DFT results

Within RPBE//rev-vdW-DF2, the Langmuir–Hinshelwood step Al(N(CH₃)₂)2* + Ta(CH₃)₃Cl₂* → Al(N(CH₃)₂)2Cl* + Ta(CH₃)₃Cl* on the Al-terminated Al₃Ta(110) slab (remark: an adsorbed state has a lower form, perhaps behind a barrier; the program warned about an electronic state; a lower minimum lies just before the saddle) is found to have an activation energy relative to the separately adsorbed reactants of 0.30 eV.

Within LC-ωPBE-D3(BJ)/SMD//B3LYP-D4 with no outer waters, the aqueous conversion of [Ca(C4H4O6)(H2O)5] (dodecahedral, singlet, ligand bound by 2 alcohol OH and 1 carboxyl O, protonated at coordinated alcohol O ×2) to [Ca(C4H4O6)(H2O)6] (capped square antiprismatic, singlet, ligand bound by 2 alcohol OH and 1 carboxyl O, protonated at coordinated alcohol O ×2) (balanced by liquid water; ligand, in any protonation state: L-tartrate) (remark: not checked against measurements) is found to have a standard Gibbs energy change at 25 °C of 19.0 kJ/mol.